At the HSE06 level, La2WO6 [R-3] shows a theoretical energy gap of 4.3 eV.
According to PBE, Sn$_{2}$LaNbO$_{6}$ [No. 12] (remark: doubtful) has a reciprocal of the direction-averaged inverse hole effective mass of 1.024 m₀.
At the HSEsol level, ScGaN2 [P3m1] shows a theoretical direct gap E$_{g}$,dir of 3.493 eV.
According to PET-OMAD-S+D3(BJ) (machine-learned potential), Ga$_{3}$AlP$_{3}$As [No. 38] has a volume of 20 Å3/atom.